tetragonal BaTeS2 [P-42_1m, tetragonal] by r²SCAN => volume 27.6 Å^3/atom